Calculated properties

| Crystal | Case | Functional | Remark | Position of the band's lowest-lying mode in the harmonic approximation [cm^-1] | Maximum harmonic wavenumber among the band's modes [cm^-1] | Harmonic frequency ω seen with the IR field perpendicular to the surface plane [cm^-1] | Harmonic vibrational wavenumber for polarisation in the surface plane [cm^-1] |
|---|---|---|---|---|---|---|---|
| (101)-oriented alpha-cristobalite SiO2 with 4.9 Q3 Si-OH surface sites per nm² | band of the antisymmetric C-H stretch of CH3 bonded to N (the lower in wavenumber of 2 such; 6 modes per cell) at the reacting site after the step Ge-O-H* + Hf(NMe2)4 → Ge-O-Hf(NMe2)3* + HNMe2 (earlier: GeCl4 binds at O-H and loses Cl as HCl, then H2O replaces the grafted group's Cl with OH, releasing HCl (three times)), A_cell = 1.6 nm² | r²SCAN+rVV10 | such values missed their lab check in r2SCAN+rVV10; the product may have lower forms | 2969 | 2994 | 2978 | 2972 |